Computed values

HSEsol predicts that the (1 1 0) surface plane of monoclinic IrSbAs (space group P2<sub>1</sub>/c) (8.5 Å thick film) has a WF of 4.8 eV.

HSE06 predicts that the (1 1 0) surface plane of tetragonal FeBiO<sub>4</sub> (space group I4<sub>1</sub>md) (7.3 Å thick film) has a WF of 6.3 eV.

PBEsol gives the (10-11) surface of Li4BaAs2 (space group R-3m) (11.4 Å film) a γ<sub>surf</sub> of 0.5 J/m².

HSE06 predicts that the (1 1 0) surface plane of cubic TaMo<sub>3</sub> (space group Fm-3m) (13.4 Å thick film) has a WF of 4.5 eV.

MVS gives the (1 0 0) surface plane of monoclinic ZnSeF (space group C2) (17.0 Å thick film) an electron affinity χ of 4.2 eV.

rev-vdW-DF2 gives Bi substituting for Te (site 5 of 6) in HfMo3Se2Te6 (space group P3m1) (1 in 24) (remark: doubtful: it includes the strain energy of another functional's geometry) a substitution energy E<sub>sub</sub> of 1.5 eV.

r2SCAN predicts that the (001) surface of NiFe2Se4 (space group C2/m) (10.4 Å film) (remark: doubtful) has an average distance from each atom to its closest neighbor of 2.370 Å, an extent of the slab's atomic coordinates along the surface normal of 10.67 Å and a smallest interatomic separation of 2.250 Å.

HSE12s predicts that Nb2S (space group C2/m) has a D(E) averaged from about 0.4 eV below to about 0.4 eV above E<sub>F</sub> of 0.451 states/eV per atom.

LDA gives substitutional Ru on the Ti site (next to 4 C and 2 N) in tetragonal ordered Hf<sub>0.5</sub>Ti<sub>1.5</sub>CN (space group P4/mmm) (1-in-12 replacement) (remark: doubtful: it includes the strain energy of another functional's geometry) a substitution energy E<sub>sub</sub> of 4.1 eV.

r2SCAN gives monoclinic PdPt<sub>5</sub>Cu<sub>4</sub> (space group P2/m) a D(E) averaged from about 0.4 eV below to about 0.4 eV above E<sub>F</sub> of 0.752 states/eV per atom.

rev-vdW-DF2 predicts that BiSb3S2Se2Te2 (space group Pm) has a ΔH<sub>mix</sub> relative to Sb<sub>2</sub>SSeTe (Pm) and Bi<sub>2</sub>SSeTe (Pm) of 3.061 meV atom⁻¹.

PBEsol predicts that the (1 1 0) surface plane of tetragonal IrPt<sub>8</sub> (space group I4/mmm) (17.6 Å thick film) has a γ<sub>surf</sub> of 2.2 J/m².

HSE06 predicts that WMoC2 (space group Imm2) has a D(E) averaged from about 0.2 eV below to about 0.2 eV above E<sub>F</sub> of 0.130 states/eV per atom.

BEEF-vdW gives substitutional vanadium on the Ta site in trigonal ZrTaS<sub>2</sub>Te<sub>2</sub> (space group P3m1) (1-in-4 replacement) a D(E) averaged from about 0.4 eV below to about 0.4 eV above E<sub>F</sub> of 0.418 states/eV per atom, a spin polarization near the Fermi level of 12.62 %, a total magnetic moment per cell of 2.933 μ_B and a maximum atom-resolved spin moment of 2.050 μ_B.

r2SCAN+rVV10 predicts that a neutral La monovacancy in tetragonal LaFeCoB<sub>2</sub> (space group I-4m2) (simulation box of 25 atoms) has a D(E) averaged from about 0.4 eV below to about 0.4 eV above E<sub>F</sub> of 0.589 states/eV per atom.

r2SCAN+SOC gives a neutral La vacancy (next to 3 Pt and 4 Zn) in La4Pt3Zn (space group Pmm2) (32-atom cell) a D(E) averaged from about 0.4 eV below to about 0.4 eV above E<sub>F</sub> of 0.756 states/eV per atom.